First-principles data

crystal	system	theory	remark	ΔΦ_B,n (> 0 when the effective work function increases) [eV]
N_O in orthorhombic Hf₀.₅Zr₀.₅O₂ between TiN(111) electrodes with 5.6 extra O per nm²	in o-Hf₀.₅Zr₀.₅O₂, 4.0 Å from the electrode surface plane at interface 1, 2 Hf + 1 Zr site coordination, areal density 6.3×10¹³ cm⁻²	DFT (r2SCAN)	one site in one model; the oxide holds a little charge at the Fermi level; only its sign was checked against measurements	0.19